DFT results

Within DD-r2SCANH with spin-orbit coupling, CuAu₃S₂ (space group C2/c, #15) is found to have a DD-r²SCANH E_g(min. direct) − E_g(fundamental) of 0.00 eV. Within r2SCAN+U, Sr₃Fe₂W₂O₁₂ (space group R3, #146) is found to have a highest magnetic moment on any atom of 4.00 μB, a saturation magnetic polarisation J_s of 0.00 T and a ferromagnetic stabilization energy relative to the lowest competing magnetic order of -30 meV per magnetic atom.